DFT (r2SCAN) gives the (100) surface of VO2 (P-1) (4.6 Å film) a magnetization M of 0.33 μB per atom.

DFT (r2SCAN) gives the FeTaZr$_{2}$ (110) surface (P4mm) (10.9 Å thick layer) a magnetization M of 0.19 μB per atom.

hybrid DFT (HSE06) predicts that Eu$_{2}$H$_{3}$Br (P$\bar{3}$m1) has a magnetization M of 2.33 μB per atom.

hybrid DFT (HSE06) gives the TiNaCs$_{2}$Br$_{6}$ (110) surface (Fm$\bar{3}$m) (7.7 Å thick layer) a magnetization M of 0.10 μB per atom.